DFT results

At the GW (G0W0 from HSE06) level, cubic Sc2GeSe4 [Fd-3m] shows a calculated E_g of 1.47 eV.
According to PBEsol, MnFe [Pnma] has a shear modulus G of 188 GPa and a Young modulus of 471 GPa.
At the r²SCAN level, W7Ge3 [P4/nmm] shows an atomic volume of 15.5 Å³/atom.
At the r²SCAN level, the (103) tetragonal MnCoAl2 surface [P4/mmm] shows an E_vac − E_F of 4.39 eV.